Calculated properties

RPBE on rescaled r2SCAN geometries predicts that brittle cleavage along a (100) sheet of Ru solutes occupying Mo lattice sites in cubic molybdenum (Mo) (Im-3m) (2.52 Ru per nm² or 1 per 4 primitive cells of the plane, neutral cell, cut between atomic planes 1.58 Å apart) (remark: not checked against measurements; may be of another magnetic state) has a relaxed work of separation (both faces together) of 5.48 J/m².